## dissociation of adsorbed CH2CC(O)CHCCC into adsorbed CHCC(O)CHCCC and H on Ir(211)
rev-vdW-DF2 results
remark: not checked against measurements
reaction energy (each species adsorbed separately): -0.22 eV

## the reaction C2* → 2 C* on Mo(110)
r²SCAN+rVV10//rev-vdW-DF2 results
remark: not checked against measurements
reaction energy (each species adsorbed separately): 0.10 eV

## AlN(0001) with 75% of the surface Al atoms bearing NH2 and 25% bearing NH3, reaction N-H* + Ru(C6H6)(chd) → N-Ru(chd)(C6H6·H)* (Ru(C6H6)(chd) = (benzene)(1,3-cyclohexadiene)ruthenium), A = 1.00 nm² per cell
optB88-vdW//r²SCAN+rVV10 results
remark: not checked against measurements; the polar slab has an unscreened field
reaction energy (from the separated reactants to the adsorbed products): 1.69 eV

## Hf(NH2)I2(ads) → HfI2(ads) + NH2(ads) on mixed-terminated (Hf/N) HfN(100)
r²SCAN+rVV10//rev-vdW-DF2 results
remark: this method puts whole depositions too far uphill; the program warned about an electronic state
reaction energy (each species adsorbed separately): 0.67 eV

## dissociation step *CCCC → *CCC + *C on the (111) facet of Rh
optB88-vdW//rev-vdW-DF2 results
remark: not checked against measurements
reaction energy (each species adsorbed separately): -0.27 eV

## bond cleavage in Mo(NH)F3* yielding MoNF3* and H* on the Mo/N-terminated (001) facet of β-phase Mo2N
optB88-vdW//rev-vdW-DF2 results
remark: this method puts whole depositions too far uphill
reaction energy (each species adsorbed separately): 0.06 eV

## amorphous HfO2 with 6.7×10¹⁴ OH/cm², reaction [C5H9O2]* + HfCp(NMe2)3 → NMe2* + [C5H9O2]Hf(C5H5)(NMe2)2* (HfCp(NMe2)3 = (cyclopentadienyl)tris(dimethylamido)hafnium) at a full inhibitor layer of pivalic acid (bound by tBuCOOH + OH* → C5H9O2* + H2O; 3.3 per nm²), less one molecule per cell,, A = 1.19 nm² per cell
rev-vdW-DF2//r²SCAN+rVV10 results
remark: not checked against measurements; a product has no bond to the surface, and might desorb; one patch of a glass that a learned potential made
reaction energy (from the separated reactants to the adsorbed products): -0.73 eV

## hydroxylated hexagonal La2O3(0001) surface with 10.0 OH/nm², reaction OH* + MeSO3H → O3SMe* + H2O (surface group's replacement), A = 1.20 nm² per surface cell
r²SCAN+rVV10 results
remark: not checked against measurements; the product isn't quite the equation's
reaction energy (from the separated reactants to the separated products): -1.67 eV
reaction energy (from the separated reactants to the adsorbed products, before desorption): -1.89 eV
desorption energy of the gaseous product: 0.22 eV

## the reaction CHOH* → COH* + H* on Si-terminated Mo3Si(110)
optB88-vdW//rev-vdW-DF2 results
remark: not checked against measurements
reaction energy (each species adsorbed separately): 0.58 eV

## AlH3I_ads → AlH2I_ads + H_ads on aluminum-terminated Al3Ta(110)
RPBE//rev-vdW-DF2 results
remark: this method puts whole depositions too far uphill
reaction energy (each species adsorbed separately): 0.09 eV

## the reaction CH2NH* → CHNH* + H* on Sc/Si-terminated ScSi(010) (axes c < a < b)
RPBE//rev-vdW-DF2 results
remark: not checked against measurements
reaction energy (each species adsorbed separately): 0.19 eV

## the reaction CH3C(CH)NCCH3* → CH3C(CH)N* + CH3C* on Si-terminated CoSi2(111)
RPBE//rev-vdW-DF2 results
remark: not checked against measurements
reaction energy (each species adsorbed separately): 0.13 eV

## reaction AlCpI* → Al(Cp)* + I* on Al/Ni-terminated NiAl(110)
r²SCAN+rVV10//rev-vdW-DF2 results
remark: this method puts whole depositions too far uphill
reaction energy (each species adsorbed separately): -0.73 eV

## bare (110) face of tungsten, reaction Ru(tmm)(CO)3 → C7H5O3Ru* + H* (by C-H scission; Ru(tmm)(CO)3 = tricarbonyl(trimethylenemethane)ruthenium) at a full inhibitor layer of acetylacetone (enol) (bound by Hacac → C5H7O2* + ½ H2; 2.7 per nm²), A = 1.48 nm² per cell
optB88-vdW//r²SCAN+rVV10 results
remark: not checked against measurements
reaction energy (from the separated reactants to the adsorbed products): 1.58 eV

## H-passivated 4H-SiC(11-20), reaction H* + H* → H2(g) (recombinative desorption) at two bonded surface atoms (Si-H and C-H), A = 1.07 nm² per surface cell
RPBE//r²SCAN+rVV10 results
remark: not checked against measurements
reaction energy (to the separated products): 2.62 eV
reaction energy (to the adsorbed products, before desorption): 2.66 eV
desorption energy of the gaseous product: -0.04 eV

## reaction TiCp2* → Ti(cyclo[CCHCHCHCH])(Cp)* + H* on N/Ti-terminated TiN(100)
RPBE//rev-vdW-DF2 results
remark: this method puts whole depositions too far uphill
reaction energy (each species adsorbed separately): 0.14 eV

## dissociation of adsorbed C2H5 into adsorbed CH3CH and H on Ni/Si-terminated NiSi(010) (b < a < c setting)
optB88-vdW//rev-vdW-DF2 results
remark: not checked against measurements
reaction energy (each species adsorbed separately): -0.05 eV

## reaction Ru(C6H6)(chd)* + O* → Ru(chd)* + cyclo[CH(O)CHCHCHCHCH]* on Ru(0001), chd: 1,3-cyclohexadiene
rev-vdW-DF2 results
remark: this method puts whole depositions too far uphill
reaction energy (each species adsorbed separately): -1.17 eV

## SiCl2I* dissociation to SiClI* + Cl* on Si-terminated PtSi(011) (cell axes ordered b < a < c)
r²SCAN+rVV10//rev-vdW-DF2 results
remark: not checked against measurements
reaction energy (each species adsorbed separately): -0.38 eV

## step acac + O → CH3C(O)CHC(CH2)O + OH with all species adsorbed on platinum (111), acac: acetylacetonate
rev-vdW-DF2 results
remark: not checked against measurements
reaction energy (each species adsorbed separately): -0.23 eV

## a-InGaZnO4 surface, OH coverage 6.9 nm⁻², reaction O-H* + O-ZnEt* → (O)2Zn* + C2H6 (later ligand exchange; following O-H* + ZnEt2 → O-ZnEt* + C2H6; the grafted Zn is bonded to two O of the surface), A = 1.16 nm² per surface cell
rev-vdW-DF2//r²SCAN+rVV10 results
remark: not checked against measurements; may be largely strain; one patch of a glass that a learned potential made
reaction energy (to the separated products): 1.09 eV
reaction energy (to the adsorbed products, before desorption): 0.82 eV
desorption energy of the gaseous product: 0.27 eV

## the reaction CCN* → CN* + C* on Si-terminated tetragonal WSi2(112)
r²SCAN+rVV10//rev-vdW-DF2 results
remark: not checked against measurements; the surface itself rearranges
reaction energy (each species adsorbed separately): 0.98 eV

## bond scission of adsorbed CHNH2 that gives NH2* and CH* on the Si-terminated (111) surface of NiSi2
r²SCAN+rVV10//rev-vdW-DF2 results
remark: not checked against measurements
reaction energy (each species adsorbed separately): -0.36 eV

## the reaction CH3C(CH2)O* → CH3C(CH)O* + H* on Cu(111)
RPBE//rev-vdW-DF2 results
remark: not checked against measurements
reaction energy (each species adsorbed separately): 0.27 eV

## CH3CHCH2* → CH2CHCH2* + H* step on the Ni-terminated δ-Ni2Si(100) slab (axes b < a < c)
RPBE//rev-vdW-DF2 results
remark: not checked against measurements
reaction energy (each species adsorbed separately): 0.34 eV

## amorphous Al2O3 with 7.2×10¹⁴ OH/cm², reaction OH* + AcOH → OAc* + H2O (AcOH = acetic acid), A = 1.11 nm² per cell
HSE06-D3(BJ)//r²SCAN+rVV10 results
remark: not checked against measurements; one patch of a glass that a learned potential made; other bonds change too; the slab has a lower form
reaction energy (from the separated reactants to the separated products): -0.71 eV
desorption energy of the gaseous product: 0.23 eV

## SiICH3* dissociation to CH3* + SiI* on Si-terminated TiSi2 (C54) (111)
optB88-vdW//rev-vdW-DF2 results
remark: not checked against measurements
reaction energy (each species adsorbed separately): 0.48 eV

## non-crystalline Si3N4 with 4.3 surface NH2 and 4.3 surface NH per square nanometer, reaction RuO4 → RuO4* (in which the surface's Si-N bond parts), A = 1.16 nm² per cell
optB88-vdW//r²SCAN+rVV10 results
remark: not checked against measurements; its edge-sharing tetrahedra may be unusually reactive; its electronic state is in doubt; one patch of a glass that a learned potential made; the slab has a lower form
reaction energy (from the separated reactants to the adsorbed products, with the surface annealed): -1.12 eV

## reaction Si2H6* → SiH3SiH2* + H* on Si-terminated ZrSi2(021) (axes c < a < b)
optB88-vdW//rev-vdW-DF2 results
remark: not checked against measurements; a pose with a barely broken bond is lower
reaction energy (each species adsorbed separately): -1.30 eV

## reaction Al(N(CH3)2)3I* → Al(N(CH3)2)2I* + N(CH3)2* on Al-terminated θ-CuAl2(001)
RPBE//rev-vdW-DF2 results
remark: this method puts whole depositions too far uphill
reaction energy (each species adsorbed separately): -0.40 eV

## dissociation of SiHCl3* into SiHCl2* and Cl* on the Si-terminated HfSi(210) surface (lattice parameters b < c < a)
rev-vdW-DF2 results
remark: not checked against measurements
reaction energy (each species adsorbed separately): -0.91 eV

## Ge-terminated Si(001)-(2×1), clean apart from the reaction site, with Ge as the top atomic layer, reaction GeH2* → GeH* + H* (decomposition of an adsorbed fragment; the group's H moves to a surface Ge atom that is bonded to its site) bridging neighbouring atoms of two dimers in one row (Ge and Ge), A = 2.36 nm² per surface cell
RPBE//r²SCAN+rVV10 results
remark: not checked against measurements; the reference surface relaxed to a lower form
reaction energy: 0.05 eV
reaction energy (to the product, at the best site found): -0.46 eV